Formula, Space group, Theory, Cell volume per atom [A^3/atom]
NaLiAgBi, "F-43m, cubic", PET-MAD-S 1.6 (machine-learned potential), 21.4